Calculated properties

According to a learned potential, a-Te₄₉.₂As₄₀Se₁₀.₈ has a density of 5.219 g/cm³, a number density of 31.03 atoms/nm³ and a mean coordination of 2.517. At the r²SCAN+rVV10 level, a-As₂₀Se₈₀ (remark: a learned potential made the glass) shows a density of 4.279 g/cm³, a Young's modulus of 12.3 GPa, a mean coordination of 2.20, a mean bond length of 2.396 Å and a formation energy of 0.0311 eV/atom. At the r²SCAN+rVV10 level, a-Zn₀.₇₆In₀.₂₄O₁.₁₂ (remark: a learned potential made the glass) shows a density of 6.048 g/cm³, a Young's modulus of 99.5 GPa, a mean coordination of the cations of 4.43, a mean bond length of 2.032 Å and a formation energy of -1.60 eV/atom. According to a learned potential, amorphous Ge12As11Te42.4S34.6 has a density of 4.305 g/cm³, a number density of 31.58 atoms/nm³ and a mean coordination of 2.458.